hybrid DFT (HSE06) gives the W_Hf–V_Hf complex in baddeleyite-type hafnium dioxide (μ_tot(q = -2) = 0 μB, μ_tot(q = -3) = 1 μB) (remark: the host also self-traps holes; such energies were too low in their lab check) a vertical emission energy if radiative (hole capture at charge -3) of 2.97 eV and a vertical photoionization energy (hole release from charge -2) of 4.91 eV.

hybrid DFT (HSE06) gives Cu_Al in alpha-aluminium oxide (space group R-3c) (μ_tot(q = +1) = 1 μB, μ_tot(q = 0) = 2 μB) (remark: such energies were too low in their lab check) a vertical emission energy if radiative (electron capture at charge +1) of 6.84 eV and a vertical photoionization energy (hole release from charge +1) of 1.28 eV.